Within PET-OMat-S (machine-learned potential), hexagonal TaNbN<sub>2</sub> [#187] is found to have a compression modulus of 338 GPa.

Within PET-MAD-S 1.6 (machine-learned potential), the (010) surface of ZrRuP [Pnma] (7.7 Å film) is found to have a surface energy per unit area of 2.45 J/m2.

Mg4AsCl5 [P-62m] was studied in PET-OMAD-S+D3(BJ) (machine-learned potential), where its E<sub>f</sub> equals -1.50 eV atom⁻¹.

trigonal SnGe<sub>2</sub>SeTe<sub>2</sub> [#156] was studied in LDA, where its lowest zone-center optical phonon frequency (negative if imaginary) equals 62.07 cm^-1.